First-principles data

We ran DFT (LDA) on GaAlNP [Cm] (remark: doubtful: the gap is so narrow that the bands may be crossed or inverted) and found that its theoretical band gap Eg is 0.06 eV.
We ran PBEsol0 on GeHf2N4 [Pm] and found that its theoretical band gap Eg is 3.11 eV.
We ran DFT (r2SCAN) on SnSeO5 [Pnma] and found that its theoretical band gap Eg is 0.20 eV.
Measurements on unstrained LaIrSi3 (I4mm) find a band gap of 0 eV (a metal, no gap). We ran DFT (r2SCAN) on LaIrSi3 [I4mm] (-2% biaxial strain in the (001) plane) and found that its theoretical band gap Eg is 0.00 eV.